1. ordered Hg0.5Zn0.5Se (P3m1): PET-OMAD-S (machine-learned potential) energy of formation -0.41 eV/atom
2. ordered AlAs0.5Sb0.5 (R3m): LDA (remark: doubtful: it includes the strain energy of another functional's geometry) energy of formation -0.29 eV/atom
3. S1 Se1 Sn1 (Cm): PET-OMat-S+D3(BJ) (machine-learned potential) energy of formation -0.45 eV/atom
4. ordered K0.75Na0.25Ta0.5Nb0.5O3 (P-4m2): PBEsol (remark: doubtful: it includes the strain energy of another functional's geometry) energy of formation -2.66 eV/atom
5. ordered AlP0.5As0.5 (P-4m2): PBE+D3 (remark: doubtful: it includes the strain energy of another functional's geometry) energy of formation -0.55 eV/atom
6. ordered PbS0.5Se0.5 (R-3m): r2SCAN (remark: doubtful: it includes the strain energy of another functional's geometry) energy of formation -0.69 eV/atom
7. Ti2GeSi3 (P2/c): PBEsol energy of formation -0.61 eV/atom
8. ordered Ge0.5Si0.5O2 (C2/m): SevenNet-0 (machine-learned potential) energy of formation -2.06 eV/atom
9. Hf1 Se2 (P21/c): PBE (remark: doubtful: it includes the strain energy of another functional's geometry) energy of formation -1.20 eV/atom
10. F1 Li2 O2 V1 (C2/m): PBEsol energy of formation -2.51 eV/atom
11. Hf4PtS8TeSe, sheet: PBEsol (remark: doubtful: it includes the strain energy of another functional's geometry) energy of formation -1.23 eV/atom
12. Br1 O1 Ti1 (Pmmn), atomically thin sheet, 1 layer: LDA (remark: doubtful: it includes the strain energy of another functional's geometry) energy of formation -2.50 eV/atom
13. alpha-quartz GeO2 (P3221): MS2 (remark: doubtful: it includes the strain energy of another functional's geometry) energy of formation -1.61 eV/atom; vs experimental value: formation enthalpy -131.7 kcal/mol, or -1.904 eV/atom (quartz type)
14. Co2 Nb1 Sb2 Sc1 (R3m): LDA energy of formation -0.70 eV/atom
15. CsPbBrCl2 (P4/mmm): PBE energy of formation -1.51 eV/atom
16. PtCo3Al4 (P4/mmm): PBE energy of formation -0.68 eV/atom
17. Ni3Al4 (C2/m): LDA (remark: doubtful: it includes the strain energy of another functional's geometry) energy of formation -0.43 eV/atom
18. ordered W0.5Mo0.5Se1.5Te0.5 (C2/m): vdW-DF2 (remark: doubtful: it includes the strain energy of another functional's geometry) energy of formation -0.21 eV/atom
19. Al1 B3 N4 (Amm2): PET-MAD-S 1.6+D3(BJ) (machine-learned potential) energy of formation -1.17 eV/atom
20. V3MoO6 (R3): r2SCAN+rVV10 (remark: doubtful: it includes the strain energy of another functional's geometry) energy of formation -2.43 eV/atom
21. K2 Mn1 Te2 (Ibam): PBE energy of formation -0.76 eV/atom
22. HfGe2SiO8 (Pm): PBEsol energy of formation -2.36 eV/atom
23. TaPO (P21/c): SevenNet-0 (machine-learned potential) energy of formation -1.42 eV/atom
24. ordered Na0.5Li0.5NbO3 (R3): r2SCAN+rVV10 (remark: doubtful: it includes the strain energy of another functional's geometry) energy of formation -2.83 eV/atom
25. Hf1 N1 P1 Pb1 (R3m), atomically thin sheet, 1 layer: PET-MAD-S 1.6 (machine-learned potential) (remark: doubtful: it includes the strain energy of another functional's geometry) energy of formation -0.68 eV/atom
26. TiMo5 (P2/m): PBEsol energy of formation -0.10 eV/atom
27. Ti5NbN6 (C2/m): rev-vdW-DF2 (remark: doubtful: it includes the strain energy of another functional's geometry) energy of formation -1.85 eV/atom
28. Ge1 Hf1 O8 Ti1 Zr1 (I-4): BLYP energy of formation -3.10 eV/atom
29. Fe8 Ti1 W3 (P3m1): r2SCAN (remark: doubtful: it includes the strain energy of another functional's geometry) energy of formation 0.36 eV/atom
30. Ge1 Hf1 N4 Si1 (P21/m): PBEsol (remark: doubtful) energy of formation -0.95 eV/atom
31. Hf1 Mo2 Si6 (C222): rev-vdW-DF2 (remark: doubtful: it includes the strain energy of another functional's geometry) energy of formation -0.43 eV/atom
32. Nb2AsP (Imm2): PBEsol (remark: doubtful: it includes the strain energy of another functional's geometry) energy of formation -0.92 eV/atom